Simulation summary

Task: estimate the HSE06 result for BaGa2UCl8 [Pmmm].
Answer: calculated band gap 2.1 eV